{"formula": "K5Sb2As2", "sg": "C2/m, No. 12", "xc": "r2SCAN+rVV10", "calculated band gap [eV]": 0.00}